First-principles data

HSEsol run on Pd4Au (Immm) finished: average volume per atom = 14.9 Å³ per atom